Computed values

Task: estimate the HSE06 on r2SCAN geometries result for the metal atom (of those within 4 Å) whose 1s level changes most at an O vacancy (charge +2) in amorphous In-Ga-Zn oxide (In:Ga:Zn = 1:2:1) (remark: such values missed their lab check, which had only other elements; a learned potential made the glass; some sites include a lasting rearrangement of the glass).
Answer: 4-site mean of the magnitude of C_Q = eQV_zz/h for In-115 where the atom in question is In 238 MHz, ¹¹⁵In nuclear quadrupole coupling constant C_Q (absolute value, minimum over 4 indium sites) 167 MHz, max abs(C_Q) for ¹¹⁵In over 4 sites where that atom is In 332 MHz and 1σ spread in the magnitude of C_Q(¹¹⁵In) across 4 In sites 71 MHz

Q: What does HSE06 on r2SCAN geometries give for the nearest metal to an H on metal at interstitial H (charge -1) in low-density non-crystalline InGaZnO4 (mass density 4.75 g/cm³) (remark: such values missed their lab check, which had only other elements; a learned potential made the glass; some sites aren't minima in HSE06; some sites include a lasting rearrangement of the glass; most sites probably have a lower form)?
A: The 10-site mean of the magnitude of C_Q = eQV_zz/h for In-115 where the atom in question is In is 335 MHz, the ¹¹⁵In nuclear quadrupole coupling constant C_Q (absolute value, minimum over 10 indium sites) is 77 MHz, the max abs(C_Q) for ¹¹⁵In over 10 sites where that atom is In is 494 MHz, the 1σ spread in the magnitude of C_Q(¹¹⁵In) across 10 In sites is 151 MHz, the size of the quadrupole coupling C_Q of ¹¹⁵In (mean over the 6 sites where it's bonded to 4 O and 1 H) is 376 MHz and the size of the quadrupole coupling C_Q of ¹¹⁵In (mean over the 3 sites where it's bonded to 5 O and 1 H) is 214 MHz.

Task: estimate the LAK on r2SCAN geometries result for a metal with a share of the trapped electrons at interstitial H (charge -1; with two electrons trapped on metals) in amorphous InZnO_x (In/Zn = 1/5) (remark: such values missed their lab check, which had only other elements; a learned potential made the glass; most sites may ionize in a larger cell; some sites include a lasting rearrangement of the glass; most sites are probably less stable than at charge +1).
Answer: 5-site mean of the magnitude of C_Q = eQV_zz/h for In-115 where the atom in question is In 243 MHz, ¹¹⁵In nuclear quadrupole coupling constant C_Q (absolute value, minimum over 5 indium sites) 122 MHz, max abs(C_Q) for ¹¹⁵In over 5 sites where that atom is In 331 MHz and 1σ spread in the magnitude of C_Q(¹¹⁵In) across 5 In sites 99 MHz

Task: estimate the LAK on r2SCAN geometries result for the nearest metal to an H on metal at an O vacancy holding two H (charge +2) in a-InGaZnO (In:Ga:Zn = 10:1:1) (remark: such values missed their lab check, which had only other elements; a learned potential made the glass).
Answer: 4-site mean of the magnitude of C_Q = eQV_zz/h for In-115 where the atom in question is In 172 MHz, ¹¹⁵In nuclear quadrupole coupling constant C_Q (absolute value, minimum over 4 indium sites) 62 MHz, max abs(C_Q) for ¹¹⁵In over 4 sites where that atom is In 286 MHz and 1σ spread in the magnitude of C_Q(¹¹⁵In) across 4 In sites 97 MHz

Q: What does LAK on r2SCAN geometries give for the nearest metal to an H on metal at interstitial H (charge -1) in a-InGaZnO (In:Ga:Zn = 1:3:2) (remark: such values missed their lab check, which had only other elements; a learned potential made the glass; some sites include a lasting rearrangement of the glass; most sites probably have a lower form)?
A: The 4-site mean of the magnitude of C_Q = eQV_zz/h for In-115 where the atom in question is In is 257 MHz, the ¹¹⁵In nuclear quadrupole coupling constant C_Q (absolute value, minimum over 4 indium sites) is 79 MHz, the max abs(C_Q) for ¹¹⁵In over 4 sites where that atom is In is 377 MHz and the 1σ spread in the magnitude of C_Q(¹¹⁵In) across 4 In sites is 129 MHz.

Q: What does r2SCAN give for a metal with a share of the trapped electrons at an O vacancy (charge 0) in a-InGaZnO (In:Ga:Zn = 2:1:3) (remark: such values missed their lab check, which had only other elements; a learned potential made the glass; some sites may ionize in a larger cell; some sites include a lasting rearrangement of the glass)?
A: The 8-site mean of the magnitude of C_Q = eQV_zz/h for In-115 where the atom in question is In is 266 MHz, the ¹¹⁵In nuclear quadrupole coupling constant C_Q (absolute value, minimum over 8 indium sites) is 173 MHz, the max abs(C_Q) for ¹¹⁵In over 8 sites where that atom is In is 446 MHz, the 1σ spread in the magnitude of C_Q(¹¹⁵In) across 8 In sites is 91 MHz, the site-averaged magnitude of C_Q for ¹¹⁵In coordinated to 3 O (3 sites) is 299 MHz and the site-averaged magnitude of C_Q for ¹¹⁵In coordinated to 5 O (3 sites) is 227 MHz.

Q: What does r2SCAN give for the nearest metal to an H on metal at an O vacancy holding two H (charge +2) in glassy In2O3 (remark: such values missed their lab check, which had only other elements; a learned potential made the glass)?
A: The 4-site mean of the magnitude of C_Q = eQV_zz/h for In-115 where the atom in question is In is 235 MHz, the ¹¹⁵In nuclear quadrupole coupling constant C_Q (absolute value, minimum over 4 indium sites) is 85 MHz, the max abs(C_Q) for ¹¹⁵In over 4 sites where that atom is In is 338 MHz and the 1σ spread in the magnitude of C_Q(¹¹⁵In) across 4 In sites is 107 MHz.

Q: What does HSE06 on r2SCAN geometries give for the metal atom (of those within 4 Å) whose 1s level changes most at interstitial H (charge +1) in amorphous InGaO_x (In/Ga = 1/1) (remark: such values missed their lab check, which had only other elements; a learned potential made the glass; some sites include a lasting rearrangement of the glass)?
A: The 10-site mean of the magnitude of C_Q = eQV_zz/h for In-115 where the atom in question is In is 273 MHz, the ¹¹⁵In nuclear quadrupole coupling constant C_Q (absolute value, minimum over 10 indium sites) is 164 MHz, the max abs(C_Q) for ¹¹⁵In over 10 sites where that atom is In is 362 MHz and the 1σ spread in the magnitude of C_Q(¹¹⁵In) across 10 In sites is 61 MHz.

Q: What does LAK on r2SCAN geometries give for a metal with a share of the trapped electrons at an O vacancy (charge 0) in amorphous In-Ga-Zn oxide (In:Ga:Zn = 4:2:3) (remark: such values missed their lab check, which had only other elements; a learned potential made the glass; some sites may ionize in a larger cell; some sites include a lasting rearrangement of the glass)?
A: The site-averaged magnitude of C_Q for ¹¹⁵In coordinated to 5 O (7 sites) is 173 MHz.

Q: What does r2SCAN give for a metal with a share of the trapped electrons at an O vacancy (charge 0) in a-InGaZnO (In:Ga:Zn = 3:1:1) (remark: such values missed their lab check, which had only other elements; a learned potential made the glass; some sites may ionize in a larger cell; some sites include a lasting rearrangement of the glass)?
A: The 20-site mean of the magnitude of C_Q = eQV_zz/h for In-115 where the atom in question is In is 228 MHz, the ¹¹⁵In nuclear quadrupole coupling constant C_Q (absolute value, minimum over 20 indium sites) is 122 MHz, the max abs(C_Q) for ¹¹⁵In over 20 sites where that atom is In is 443 MHz, the 1σ spread in the magnitude of C_Q(¹¹⁵In) across 20 In sites is 84 MHz, the site-averaged magnitude of C_Q for ¹¹⁵In coordinated to 4 O (15 sites) is 221 MHz and the site-averaged magnitude of C_Q for ¹¹⁵In coordinated to 5 O (3 sites) is 166 MHz.

Task: estimate the LAK on r2SCAN geometries result for a metal with a share of the trapped electrons at interstitial H (charge -1; with two electrons trapped on metals) in amorphous In-Ga oxide (In:Ga = 1:2) (remark: such values missed their lab check, which had only other elements; a learned potential made the glass; some sites may ionize in a larger cell; most sites include a lasting rearrangement of the glass; most sites are probably less stable than at charge +1).
Answer: site-averaged magnitude of C_Q for ¹¹⁵In coordinated to 5 O (3 sites) 195 MHz

Q: What does LAK on r2SCAN geometries give for a metal with a share of the trapped electrons at an O vacancy holding one H (charge -1; with two electrons trapped on metals) in amorphous InGaO_x (In/Ga = 3/1) (remark: such values missed their lab check, which had only other elements; a learned potential made the glass; most sites may ionize in a larger cell; some sites include a lasting rearrangement of the glass; most sites are probably less stable than at charge +1)?
A: The 11-site mean of the magnitude of C_Q = eQV_zz/h for In-115 where the atom in question is In is 304 MHz, the ¹¹⁵In nuclear quadrupole coupling constant C_Q (absolute value, minimum over 11 indium sites) is 150 MHz, the max abs(C_Q) for ¹¹⁵In over 11 sites where that atom is In is 495 MHz and the 1σ spread in the magnitude of C_Q(¹¹⁵In) across 11 In sites is 107 MHz.

Task: estimate the r2SCAN result for the metal atom (of those within 4 Å) whose 1s level changes most at an O vacancy (charge +2) in a-InGaZnO (In:Ga:Zn = 1:1:4) (remark: such values missed their lab check, which had only other elements; a learned potential made the glass; some sites include a lasting rearrangement of the glass).
Answer: 4-site mean of the magnitude of C_Q = eQV_zz/h for In-115 where the atom in question is In 259 MHz, ¹¹⁵In nuclear quadrupole coupling constant C_Q (absolute value, minimum over 4 indium sites) 187 MHz, max abs(C_Q) for ¹¹⁵In over 4 sites where that atom is In 330 MHz and 1σ spread in the magnitude of C_Q(¹¹⁵In) across 4 In sites 72 MHz

Task: estimate the HSE06 on r2SCAN geometries result for a metal with a share of the trapped electrons at an O vacancy holding one H (charge -1; with two electrons trapped on metals) in a-InGaZnO (In:Ga:Zn = 5:1:6) (remark: such values missed their lab check, which had only other elements; a learned potential made the glass; most sites may ionize in a larger cell; some sites aren't minima in HSE06; some sites include a lasting rearrangement of the glass; most sites are probably less stable than at charge +1).
Answer: site-averaged magnitude of C_Q for ¹¹⁵In coordinated to 4 O (5 sites) 213 MHz

Task: estimate the r2SCAN result for a metal with a share of the trapped electrons at interstitial H (charge -1; with two electrons trapped on metals) in amorphous InZnO_x (In/Zn = 5/1) (remark: such values missed their lab check, which had only other elements; a learned potential made the glass; most sites may ionize in a larger cell; most sites include a lasting rearrangement of the glass; most sites are probably less stable than at charge +1).
Answer: site-averaged magnitude of C_Q for ¹¹⁵In coordinated to 5 O (6 sites) 231 MHz

Q: What does HSE06 on r2SCAN geometries give for a metal with a share of the trapped electrons at interstitial H (charge -1; with two electrons trapped on metals) in a-InGaZnO (In:Ga:Zn = 2:1:2) (remark: such values missed their lab check, which had only other elements; a learned potential made the glass; most sites may ionize in a larger cell; some sites aren't minima in HSE06; most sites include a lasting rearrangement of the glass; most sites are probably less stable than at charge +1)?
A: The 19-site mean of the magnitude of C_Q = eQV_zz/h for In-115 where the atom in question is In is 281 MHz, the ¹¹⁵In nuclear quadrupole coupling constant C_Q (absolute value, minimum over 19 indium sites) is 151 MHz, the max abs(C_Q) for ¹¹⁵In over 19 sites where that atom is In is 405 MHz, the 1σ spread in the magnitude of C_Q(¹¹⁵In) across 19 In sites is 68 MHz, the site-averaged magnitude of C_Q for ¹¹⁵In coordinated to 4 O (10 sites) is 278 MHz and the site-averaged magnitude of C_Q for ¹¹⁵In coordinated to 5 O (8 sites) is 281 MHz.

Q: What does HSE06 on r2SCAN geometries give for the metal atom (of those within 4 Å) whose 1s level changes most at an O vacancy (charge +2) in a-InGaZnO (In:Ga:Zn = 5:1:3) (remark: such values missed their lab check, which had only other elements; a learned potential made the glass; some sites aren't minima in HSE06; some sites include a lasting rearrangement of the glass)?
A: The 10-site mean of the magnitude of C_Q = eQV_zz/h for In-115 where the atom in question is In is 295 MHz, the ¹¹⁵In nuclear quadrupole coupling constant C_Q (absolute value, minimum over 10 indium sites) is 132 MHz, the max abs(C_Q) for ¹¹⁵In over 10 sites where that atom is In is 394 MHz and the 1σ spread in the magnitude of C_Q(¹¹⁵In) across 10 In sites is 78 MHz.

Task: estimate the HSE06 on r2SCAN geometries result for the metal atom (of those within 4 Å) whose 1s level changes most at interstitial H (charge +1) in amorphous InZnO_x (In/Zn = 1/1) (remark: such values missed their lab check, which had only other elements; a learned potential made the glass; most sites include a lasting rearrangement of the glass).
Answer: 8-site mean of the magnitude of C_Q = eQV_zz/h for In-115 where the atom in question is In 181 MHz, ¹¹⁵In nuclear quadrupole coupling constant C_Q (absolute value, minimum over 8 indium sites) 57 MHz, max abs(C_Q) for ¹¹⁵In over 8 sites where that atom is In 341 MHz, 1σ spread in the magnitude of C_Q(¹¹⁵In) across 8 In sites 94 MHz, site-averaged magnitude of C_Q for ¹¹⁵In coordinated to 5 O (4 sites) 252 MHz and site-averaged magnitude of C_Q for ¹¹⁵In coordinated to 6 O (4 sites) 110 MHz

Q: What does r2SCAN give for the nearest metal to an H on metal at an O vacancy holding one H (charge +1) in a-InGaZnO (In:Ga:Zn = 4:1:1) (remark: such values missed their lab check, which had only other elements; a learned potential made the glass; some sites include a lasting rearrangement of the glass)?
A: The 8-site mean of the magnitude of C_Q = eQV_zz/h for In-115 where the atom in question is In is 238 MHz, the ¹¹⁵In nuclear quadrupole coupling constant C_Q (absolute value, minimum over 8 indium sites) is 66 MHz, the max abs(C_Q) for ¹¹⁵In over 8 sites where that atom is In is 388 MHz, the 1σ spread in the magnitude of C_Q(¹¹⁵In) across 8 In sites is 109 MHz, the size of the quadrupole coupling C_Q of ¹¹⁵In (mean over the 5 sites where it's bonded to 4 O and 1 H) is 288 MHz and the size of the quadrupole coupling C_Q of ¹¹⁵In (mean over the 3 sites where it's bonded to 5 O and 1 H) is 155 MHz.

Q: What does LAK on r2SCAN geometries give for the nearest metal to an H on metal at an O vacancy holding two H (charge 0) in a-InGaZnO (In:Ga:Zn = 2:1:1) (remark: such values missed their lab check, which had only other elements; a learned potential made the glass; some sites include a lasting rearrangement of the glass)?
A: The 5-site mean of the magnitude of C_Q = eQV_zz/h for In-115 where the atom in question is In is 238 MHz, the ¹¹⁵In nuclear quadrupole coupling constant C_Q (absolute value, minimum over 5 indium sites) is 114 MHz, the max abs(C_Q) for ¹¹⁵In over 5 sites where that atom is In is 332 MHz and the 1σ spread in the magnitude of C_Q(¹¹⁵In) across 5 In sites is 90 MHz.